| compound | space group | case | functional | remark | lowest ω_opt(Γ) (< 0 if imaginary) [cm-1] |
|---|---|---|---|---|---|
| orthorhombic CuIrNbRu | Pmmm | - | vdW-DF | - | 106.7 |
| Zr2FeSi3 | P63/mmc | - | r2SCAN | - | 138.4 |
| tetragonal Al5As4Bi | I-4 | - | PET-OMAD-S (machine-learned potential) | - | 71.79 |
| monoclinic S2Sc3Te2 | C2/m | - | MACE-MPA-0 (machine-learned potential) | - | 68.17 |
| trigonal Al2N2NbV3 | P3m1 | - | PET-MAD-S 1.6 (machine-learned potential) | - | 91.57 |
| tetragonal Au3SbSr4 | I4/mmm | - | PET-MAD-S 1.6 (machine-learned potential) | - | 42.24 |
| hexagonal Fe6GaGe2 | P-62m | - | r2SCAN | doubtful: it relaxed to a cell whose proportions differ from the given one's by over 8% | -89.53 |
| tetragonal Au4Ca5Pb | P4/mmm | - | SevenNet-0 (machine-learned potential) | - | 23.20 |
| orthorhombic AlCo3Mo2 | Cmmm | - | MACE-MPA-0 (machine-learned potential) | - | 69.85 |
| Fe2NiAl3 | P4/mmm | - | PET-OMat-S (machine-learned potential) | - | 162.3 |
| monoclinic C6H8N2O2 | P21/c | at 3 GPa | rVV10 | - | 66.91 |
| VRh7 | P-6m2 | - | SevenNet-l3i5 (machine-learned potential) | - | 53.56 |
| tetragonal CdLi2SiTe4 | I-42m | - | r2SCAN | - | 42.96 |
| Pd4Cd3 | R-3 | - | PET-OMAD-S (machine-learned potential) | - | 50.37 |
| hexagonal CeCuPb | P63/mmc | - | SevenNet-0 (machine-learned potential) | - | -58.48 |
| orthorhombic Br6C18 | Fdd2 | at 1.5 GPa | SevenNet-l3i5+D3(BJ) (machine-learned potential) | - | 16.69 |
| monoclinic Au2Ni | C2/m | - | MACE-MPA-0 (machine-learned potential) | - | 60.27 |
| orthorhombic CoCu3 | Cmmm | - | PBEsol | - | 122.0 |
| tetragonal CoMn2Ni2Pt | P4mm | - | LDA | - | 111.0 |
| tetragonal AlRu5Ti4 | P4/mmm | - | PBEsol | - | 72.29 |
| monoclinic Co2Fe2Pt3 | C2/m | - | MACE-MPA-0 (machine-learned potential) | - | 62.83 |
| rhombohedral CrHgO2 | R-3m | - | PET-OMat-S (machine-learned potential) | - | 31.29 |
| monoclinic ClInSc2Se4 | C2/m | - | PET-OMat-S (machine-learned potential) | - | -91.02 |
| orthorhombic Al6CoRh5 | Cmmm | - | PBEsol | - | 140.4 |